Computed values

crystal & method & computed minimum direct band gap [eV] \\
\hline
magnetoplumbite-type LaFe12O19 & r²SCAN+U & 0.74 \\